First-principles data

oxygen at an interstitial site near the junction of monoclinic-phase HfO2(001) and amorphous SiO2, in monoclinic HfO2, 0.1 Å from interface 1, bonded to 1 O in the +2 charge state and to 2 Si in the -2 charge state by TASK (remark: one site in one model; includes a wider rearrangement of the stack; the defect moves or rebonds away from this site; not converged with the cell's size; its depth differs with its charge; the same calculation in HSE06 missed its lab check) -> Et − EV (+2/-1, m-HfO2) 1.45 eV
Si(111) with an on-top Cl monolayer (one per top Si) in which F replaces Cl at an areal density of 0.9 nm⁻², recoil ejection of SiF from the surface, COM kick to SiF along the outward normal, 3 Si-Si bonds to slab, group's Si at depth 2.07 Å from topmost atom, A_cell = 1.15 nm², T = 0 K by r2SCAN (remark: Bader's method divides the host's own bonds unreliably) -> net atomic charge from Bader analysis of the Si atom about to be kicked 0.77 e, mean Bader charge on the bonded Si neighbors before the kick 0.08 e
Ge(111), with one H on each top Ge atom, reaction Ge-H* + TiCl4 → Ge-TiCl3* + HCl (ligand exchange on a hydrogen-ended surface), 1.25 nm² cell by transition-state theory on RPBE//r2SCAN+rVV10 (remark: not checked against measurements) -> log10 of the reaction rate per free site in s⁻¹ from the gas at 1 Torr and 100 °C -28.6, log10 of the reaction rate per free site in s⁻¹ from the gas at 1 Torr and 200 °C -22.2, log10 of the reaction rate per free site in s⁻¹ from the gas at 1 Torr and 300 °C -18.0, log10 of the reaction rate per free site in s⁻¹ from the gas at 1 Torr and 400 °C -15.0
gas-phase oxidative addition Ru(Me-amd)2(CO) + N2H4 → Ru(Me-amd)2(NH2)2(CO), Me-amd: N,N'-dimethylacetamidinate by transition-state theory with Eckart tunneling on PBE0-D3(BJ)//ωB97X-D3(BJ) (remark: the same calculation in ωB97M-V missed its lab check on rates; spin-contaminated; may be far slower at low pressure) -> common logarithm of the high-pressure limiting rate coefficient in cm³ molecule⁻¹ s⁻¹ at 100 °C -35.8, common logarithm of the high-pressure limiting rate coefficient in cm³ molecule⁻¹ s⁻¹ at 200 °C -31.5, common logarithm of the high-pressure limiting rate coefficient in cm³ molecule⁻¹ s⁻¹ at 300 °C -28.5, common logarithm of the high-pressure limiting rate coefficient in cm³ molecule⁻¹ s⁻¹ at 400 °C -26.3
pristine Ru(0001), band of the symmetric C-H stretch of CH3 bonded to Si (one mode per cell) at the reacting site before the step SiMe3* → SiMe2* + Me* (earlier: SiMe3(NMe2) dissociates at its bond to NMe2), lateral cell size 1.0 nm² by PBEsol -> mean bond distance of the stretching bonds 1.105 Å
Cu(hfac)(cod) adsorbed on Al/Cu-terminated θ-CuAl2(101), cod: 1,5-cyclooctadiene, hfac: hexafluoroacetylacetonate by optB88-vdW//rev-vdW-DF2 (remark: the same calculation in rev-vdW-DF2 missed its lab check) -> adsorption energy E_ads (negative = bound) -2.68 eV, formation energy E_f with respect to solid copper and gaseous CH4, H2O, HF and H2 14.87 eV
CaMgSi2O6 in the amorphous state, one H2O molecule, at one cell's bottleneck, in a ring of 3 Mg, 2 Si and 5 O atoms, centred 1.52 Å from the nearest atom of the undisturbed glass, closest contact H to O 1.54 Å by transition-state theory on r2SCAN+rVV10 (remark: not checked against measurements; a learned potential made the glass; bonds of the glass change; for the intact gas, which may also react with the glass; one of the path's saddles is unconfirmed, so the barrier may be too low; a lower path may be missing; uncertain by an order of magnitude or more; a real film may be far more permeable) -> log₁₀ gas permeability in mol·m/(m²·s·Pa), that cell, dilute limit, 200 °C -20.2, log₁₀ gas permeability in mol·m/(m²·s·Pa), that cell, dilute limit, 400 °C -19.0, log₁₀ gas permeability in mol·m/(m²·s·Pa), that cell, dilute limit, 900 °C -17.7
grain-boundary diffusion of F in the Σ9 (114)[1-10] symmetric tilt boundary of bcc W by RPBE (remark: the same calculation in r2SCAN missed its lab check) -> Em(F_i) along [1-10] 0.88 eV, Em(F_i) along [22-1] 3.72 eV
WO3 in the amorphous state, one N2 molecule, static, min.-energy site, 1 cell, d(center–nearest atom) = 2.48 Å in pristine glass, min. contact d(N···W) = 2.66 Å by r2SCAN+rVV10 (remark: a learned potential made the glass; bonds of the glass change; its cells are open ones, with large voids; counted from a lower form of the glass) -> maximum guest harmonic frequency in the frozen-host approximation 2510 cm-1, 2nd highest harmonic frequency of the guest (host atoms fixed) 240 cm-1, 3rd highest harmonic vibrational wavenumber of the guest in the rigid glass 190 cm-1, 4th highest harmonic eigenfrequency of the guest with the glass immobilised 150 cm-1, 5th highest harmonic eigenfrequency of the guest with the glass immobilised 120 cm-1, 6th highest harmonic eigenfrequency of the guest with the glass immobilised 60 cm-1
MgO, Mg-site Ti adjacent to O-site N, charge 0, spin 1/2, about C4v symmetry, nucleus: O with 6 Mg at 2.09 to 2.10 Å, 4.71 Å from the atom with the most spin, mean of 8 alike by PBEsol on HSE06 geometries -> ¹⁷O hyperfine coupling (Axx + Ayy + Azz)/3 -0.88 MHz, anisotropic ¹⁷O hyperfine coupling constant b (A∥ = a + 2b) -0.18 MHz, ¹⁷O quadrupolar coupling constant CQ 0.05 MHz, net spin within the atom's Voronoi cell 0.001 electrons
Si3H8* → SiH3SiH2SiH2* + H* on Ni/Si-terminated NiSi(111) with 1.9 Me-amd per nm², 1.54 nm² cell, Me-amd: N,N'-dimethylacetamidinate by harmonic transition-state theory on RPBE//rev-vdW-DF2 (remark: the layer rearranges into a higher form than its reference, and a lower one may exist; the search may have missed a lower arrangement of the layer; the saddle is mainly another motion than the bond's breaking; may be too fast, as any rise to the separated fragments isn't counted; a reactant or product has no intact minimum) -> log10 of the unblocked reaction probability per gas-surface encounter at 300 °C (no blocking by the layer) -10.8
α-cristobalite SiO2(101) with 4.9 single Si-OH groups per nm², reaction O-Ni(acac)* + H2S → O-Ni(SH)* + Hacac (co-reactant's ligand exchange; following O-H* + Ni(acac)2 → O-Ni(acac)* + Hacac; the grafted Ni is bonded to one O and one OH of the surface), 1.63 nm² slab cell by r2SCAN+rVV10 -> TS distance between the Ni and S atoms that become bonded 2.34 Å, TS bond distance H-O, shorter of the two bonds formed in the reaction 1.14 Å, distance between H and O at the transition state, the longer of two bonds the reaction forms 1.35 Å, d(S–H) at the TS (bond cleaved) 1.75 Å, d(O–H) at the TS (bond cleaved) 1.09 Å, TS bond length of the shorter of the two Ni–O bonds that are cleaved 1.92 Å